crystal  space group  case  functional  result
C5HfTa3W(110)  I4mm  slab thickness = 8.9 Å  r²SCAN  density of electronic states g(E) within roughly 0.2 eV on either side of the Fermi level 0.308 states/eV per atom
HfN4Sc5  C2/m  -  r²SCAN  minimum nearest-neighbour distance 2.200 Å